Computed values

compound & space group & theory & electronic DOS at the Fermi energy [per eV per atom] \\
\hline
FeCo4Ir15 & P4/mmm & DFT-r2SCAN & 0.89 \\